DFT results

We ran r2SCAN+rVV10 on a shorted thin-film capacitor of wurtzite-structured Ga₀.₆₇Sc₀.₃₃N(0001) with Si-terminated NiSi₂(111) as top and bottom electrodes (8 cation planes thick, ordered alloy with zigzag chains of the rarer cation, fluorite-type NiSi2 strained to fit the film, abrupt single-domain model, planes counted from the interface that the polarization points away from) (remark: not checked against measurements) and found that its density of states at the Fermi level in cation plane 7 is 0.0087 per eV per cation and its density of states at the Fermi level in cation plane 8 is 0.056 per eV per cation.